DFT results

1. Mg₇Sr₆H₂₆ (space group #12): r2SCAN shortest Mg–H bond length 1.87 angstrom, shortest Sr–H bond length 2.43 angstrom
2. La2Pt6SnSi (space group Pmmn): r2SCAN shortest Pt–Si bond length 2.38 angstrom, shortest Pt–Sn bond length 2.62 angstrom, shortest La–Pt bond length 3.08 angstrom
3. Sr2Ni4Sb3As (space group P-4m2): r2SCAN shortest Ni–As bond length 2.50 angstrom, shortest Ni–Sb bond length 2.50 angstrom, shortest Sr–Sb bond length 3.35 angstrom
4. PuAgKTeSe₂ (space group #11): r²SCAN+rVV10 shortest Ag–Se bond length 2.68 angstrom, shortest Ag–Te bond length 2.81 angstrom, shortest Pu–Se bond length 2.84 angstrom, shortest K–Se bond length 3.31 angstrom
5. CrFe6Al3 (space group P21/m): r2SCAN first-neighbor distance r(Fe–Fe) 2.51 angstrom, shortest Cr–Fe bond length 2.52 angstrom, shortest Fe–Al bond length 2.54 angstrom
6. C₁₆H₂₂CdN₄O₈ (space group #2): r²SCAN+rVV10 shortest H–O bond length 0.97 angstrom, shortest H–C bond length 1.08 angstrom, shortest C–O bond length 1.25 angstrom, shortest N–C bond length 1.29 angstrom, first-neighbor distance r(C–C) 1.39 angstrom, shortest N–Cd bond length 2.32 angstrom
7. Pt₇HfSi₂ (space group #139): r2SCAN shortest Pt–Si bond length 2.45 angstrom, shortest Hf–Pt bond length 2.82 angstrom
8. Zn (space group #194): r2SCAN first-neighbor distance r(Zn–Zn) 2.59 angstrom
9. CuLa₂LiO₂S₂ (space group #115): r2SCAN shortest La–O bond length 2.36 angstrom, shortest Cu–S bond length 2.41 angstrom, shortest Li–S bond length 2.41 angstrom
10. MnScB₄ (space group #55): r2SCAN first-neighbor distance r(B–B) 1.71 angstrom, shortest Mn–B bond length 2.16 angstrom, shortest Sc–B bond length 2.47 angstrom
11. C₄H₁₀Cl₄O₂W (space group #9): r²SCAN+rVV10 shortest H–C bond length 1.09 angstrom, shortest C–O bond length 1.45 angstrom, shortest W–O bond length 2.15 angstrom, shortest W–Cl bond length 2.32 angstrom
12. Ga₄K₂O₇ (space group #162): r2SCAN shortest Ga–O bond length 1.84 angstrom, shortest K–O bond length 2.83 angstrom
13. AgCuSrAs₂ (space group #129): r2SCAN shortest Cu–As bond length 2.52 angstrom, shortest Ag–As bond length 2.57 angstrom, shortest Sr–As bond length 3.30 angstrom
14. U₂CeRb₃S₆ (space group #12): r²SCAN+rVV10 shortest U–S bond length 2.84 angstrom, shortest Ce–S bond length 2.88 angstrom, shortest Rb–S bond length 3.31 angstrom
15. Fe₂Mg₃Y₄ (space group #10): r2SCAN first-neighbor distance r(Fe–Fe) 2.19 angstrom, shortest Y–Fe bond length 2.80 angstrom, shortest Mg–Fe bond length 3.10 angstrom
16. Pd₃MgLi₂O₈ (space group #166): r2SCAN shortest Li–O bond length 1.95 angstrom, shortest Pd–O bond length 2.01 angstrom, shortest Mg–O bond length 2.06 angstrom
17. Ga₃PdCa₃Ge₂ (space group #189): r2SCAN shortest Ga–Ge bond length 2.72 angstrom, shortest Pd–Ga bond length 2.72 angstrom, shortest Ca–Pd bond length 2.93 angstrom
18. Ti₅Ge₃C (space group #193): r2SCAN shortest Ti–C bond length 2.15 angstrom, shortest Ti–Ge bond length 2.64 angstrom, first-neighbor distance r(Ti–Ti) 2.64 angstrom
19. Ca₂AsN₃ (space group #64): r2SCAN shortest As–N bond length 1.77 angstrom, shortest Ca–N bond length 2.38 angstrom
20. Ga₃AgY₃Ge₂ (space group #189): r2SCAN shortest Ag–Ga bond length 2.73 angstrom, shortest Ga–Ge bond length 2.73 angstrom, shortest Y–Ag bond length 2.91 angstrom
21. CuAg4 (space group P4/nmm): r2SCAN first-neighbor distance r(Cu–Cu) 2.46 angstrom, shortest Cu–Ag bond length 2.69 angstrom, first-neighbor distance r(Ag–Ag) 2.89 angstrom
22. GdLa₃O₄Br₄ (space group #99): r2SCAN shortest Gd–O bond length 2.31 angstrom, shortest La–O bond length 2.37 angstrom, shortest Gd–Br bond length 3.27 angstrom, shortest La–Br bond length 3.27 angstrom
23. Zn₅Cu₂Hf₄ (space group #10): r2SCAN first-neighbor distance r(Cu–Cu) 2.46 angstrom, shortest Cu–Zn bond length 2.54 angstrom, first-neighbor distance r(Zn–Zn) 2.56 angstrom, shortest Hf–Cu bond length 2.68 angstrom
24. CrEuH₅ (space group #62): r2SCAN shortest Cr–H bond length 1.68 angstrom, shortest Eu–H bond length 2.41 angstrom
25. Cu₂YCeO₂Te₂ (space group #99): r2SCAN shortest Y–O bond length 2.27 angstrom, shortest Ce–O bond length 2.37 angstrom, shortest Cu–Te bond length 2.64 angstrom
26. C10H10Br2HgN6O2 (space group P-1): r²SCAN+rVV10 shortest N–H bond length 1.01 angstrom, shortest C–H bond length 1.08 angstrom, shortest C–O bond length 1.24 angstrom, shortest C–N bond length 1.33 angstrom, shortest Hg–Br bond length 2.56 angstrom
27. AlI₂Cl (space group #8): r²SCAN+rVV10 shortest Al–Cl bond length 2.10 angstrom, shortest Al–I bond length 2.47 angstrom
28. C18H28CuN6O10 (space group P-1): r²SCAN+rVV10 shortest H–O bond length 0.98 angstrom, shortest N–H bond length 1.02 angstrom, shortest H–C bond length 1.08 angstrom, shortest N–O bond length 1.23 angstrom, shortest C–O bond length 1.26 angstrom, first-neighbor distance r(C–C) 1.38 angstrom
29. Ca2ZnGa7 (space group P-4m2): r2SCAN first-neighbor distance r(Ga–Ga) 2.45 angstrom, shortest Zn–Ga bond length 2.57 angstrom, shortest Ca–Ga bond length 3.24 angstrom
30. IrRuMg₄Ge₂ (space group #187): r2SCAN shortest Ir–Ge bond length 2.46 angstrom, shortest Ru–Ge bond length 2.46 angstrom, first-neighbor distance r(Mg–Mg) 2.85 angstrom
31. ZrI₂Br (space group #63): r²SCAN+rVV10 shortest Zr–Br bond length 2.70 angstrom, shortest Zr–I bond length 2.91 angstrom
32. HfMn3 (space group P3m1): r2SCAN first-neighbor distance r(Mn–Mn) 2.49 angstrom, shortest Hf–Mn bond length 2.94 angstrom